Compound, Case, Functional, Remark, Sole stable charge state within the In0.5Ga0.5As band gap [e]
a regular As-As bond with added F near the interface of Al2O3 on As-terminated In0.5Ga0.5As(001), "1.2 Å into the In0.5Ga0.5As from interface 1, the upper As-terminated (001) face of In0.5Ga0.5As against Al2O3", r²SCAN, one site in one model; shallow levels aren't counted; the passivant doesn't stay bonded at the defect; includes a wider rearrangement of the stack, -1